1. Zn2SnO4 (P4122) with Ta on 12.5% of the Sn sites (1.5×10²¹ cm⁻³), periodic array of neutral dopants, at the undoped r2SCAN lattice, no spin-orbit coupling: LAK on r2SCAN geometries (remark: the same calculation in HSE06 missed its lab check) Burstein–Moss shift of the undoped host at the same electron concentration in the rigid-band approximation 1.357 eV, optical effective mass for the same electron doping modeled by a rigid Fermi-level shift in the undoped host 0.466 m0, unscreened free-carrier plasma energy from rigid filling of the undoped host's conduction bands to the same electron concentration 2.14 eV